Computed values

vdW-DF-C09 gives Ag4CuAuIn2 (space group Pmm2) a formation energy of 0.0 eV/atom.